Computed values

GaSb (F-43m) with a substitutional germanium concentration of 1.1×10²¹ cm⁻³ (6.25% of the gallium sublattice), non-SOC calculation, ordered array of charge-neutral dopants, undoped r2SCAN+rVV10 cell parameters; LAK on r2SCAN geometries (remark: the same calculation in HSE06 missed its lab check); computed band-gap change ΔEg for jellium electron doping of the pure host to the same carrier concentration -0.008 eV
HfS2 (P-3m1) with Br on 2.08% of the S sites (6.2×10²⁰ cm⁻³), bulk layered crystal, periodic array of neutral dopants, at the undoped r2SCAN+rVV10 lattice, no spin-orbit coupling; LAK on r2SCAN+rVV10 geometries (remark: the same calculation in HSE06 missed its lab check); computed band-gap change ΔEg for jellium electron doping of the pure host to the same carrier concentration 0.013 eV; optical mass of the pristine host at the same free-electron density with compensating jellium 0.730 m_0; bare plasma frequency ωp of the dopant-free host with equally many electrons in jellium 1.08 eV
wurtzite-structure CdS (P6₃mc) with an Ga concentration of 1.2×10²¹ cm⁻³, i.e. 6.25% of the Cd replaced, non-SOC calculation, ordered array of charge-neutral dopants, undoped r2SCAN+rVV10 cell parameters; HSE06 on r2SCAN geometries (remark: this method missed its lab check); computed band-gap change ΔEg for jellium electron doping of the pure host to the same carrier concentration -0.145 eV; upward shift of the absorption onset energy (pristine host, same electron density, uniform neutralising background) 1.535 eV; optical mass of the pristine host at the same free-electron density with compensating jellium 0.469 m_0; bare plasma frequency ωp of the dopant-free host with equally many electrons in jellium 1.92 eV
GaP (F-43m) with Si on 3.12% of the P sites (7.7×10²⁰ cm⁻³), periodic array of neutral dopants, at the undoped r2SCAN lattice, no spin-orbit coupling; LAK on r2SCAN geometries (remark: the same calculation in HSE06 missed its lab check); computed Eg(charged) − Eg(neutral) for the undoped host with as many holes in jellium 0.021 eV; m*h,opt of the undoped host at matched carrier density with jellium compensation 0.489 m_0; bare plasma frequency ωp of the pristine host at equal hole density in a uniform neutralising background 1.48 eV
CdTe:Cu (F-43m, N_Cu = 4.5×10²⁰ cm⁻³, 3.12% of Cd sites), non-SOC calculation, ordered array of charge-neutral dopants, undoped r2SCAN+rVV10 cell parameters; LAK on r2SCAN geometries (remark: the same calculation in HSE06 missed its lab check); computed Eg(charged) − Eg(neutral) for the undoped host with as many holes in jellium 0.007 eV; optical gap widening in a charged cell of the undoped host with as many holes and a uniform negative background 0.257 eV; m*h,opt of the undoped host at matched carrier density with jellium compensation 0.622 m_0; bare plasma frequency ωp of the pristine host at equal hole density in a uniform neutralising background 1.00 eV
SiGe (F-43m) with V on 1.56% of the Ge sites (3.7×10²⁰ cm⁻³), ordered alloy, periodic array of neutral dopants, at the undoped r2SCAN lattice, no spin-orbit coupling; r2SCAN (remark: the same calculation in HSE06 missed its lab check); computed Eg(charged) − Eg(neutral) for the undoped host with as many holes in jellium 0.008 eV; m*h,opt of the undoped host at matched carrier density with jellium compensation 0.299 m_0; bare plasma frequency ωp of the pristine host at equal hole density in a uniform neutralising background 1.30 eV
Re-doped 2H-MoS2 (P63/mmc) with 3.12% of Mo sites substituted (5.8×10²⁰ cm⁻³), ordered uncharged dopants in a bulk layered crystal, r2SCAN+rVV10-optimized lattice of the undoped material, spin-orbit effects ignored; TASK on r2SCAN+rVV10 geometries (remark: the same calculation in HSE06 missed its lab check; the band edge that is followed isn't the host's outermost in this method); computed band-gap change ΔEg for jellium electron doping of the pure host to the same carrier concentration -0.006 eV
GaAs:Mn (F-43m, N_Mn = 6.9×10²⁰ cm⁻³, 3.12% of Ga sites), neutral dopants in a periodic supercell, lattice constants fixed at the undoped r2SCAN values, -43m site symmetry, without SOC; TASK on r2SCAN geometries (remark: the same calculation in HSE06 missed its lab check); computed Eg(charged) − Eg(neutral) for the undoped host with as many holes in jellium 0.009 eV; optical gap widening in a charged cell of the undoped host with as many holes and a uniform negative background 0.429 eV; m*h,opt of the undoped host at matched carrier density with jellium compensation 0.402 m_0; bare plasma frequency ωp of the pristine host at equal hole density in a uniform neutralising background 1.54 eV
In2O3 (Ia-3) doped with antimony to 4.8×10²⁰ cm⁻³ (1.56% of the indium sites), neutral dopant in a periodic supercell, site coordinated by 6 O, undoped r2SCAN lattice parameters, without SOC; TASK on r2SCAN geometries (remark: the same calculation in HSE06 missed its lab check); computed band-gap change ΔEg for jellium electron doping of the pure host to the same carrier concentration -0.051 eV; upward shift of the absorption onset energy (pristine host, same electron density, uniform neutralising background) 1.086 eV; optical mass of the pristine host at the same free-electron density with compensating jellium 0.395 m_0; bare plasma frequency ωp of the dopant-free host with equally many electrons in jellium 1.83 eV
P6₃mc phase of InN with 2.78% of its nitrogen atoms replaced by tellurium (8.9×10²⁰ cm⁻³), periodic charge-neutral doping, pristine r2SCAN lattice constants, SOC not included; HSE06 on r2SCAN geometries (remark: this method missed its lab check); computed band-gap change ΔEg for jellium electron doping of the pure host to the same carrier concentration -0.088 eV; upward shift of the absorption onset energy (pristine host, same electron density, uniform neutralising background) 1.678 eV; optical mass of the pristine host at the same free-electron density with compensating jellium 0.381 m_0; bare plasma frequency ωp of the dopant-free host with equally many electrons in jellium 1.80 eV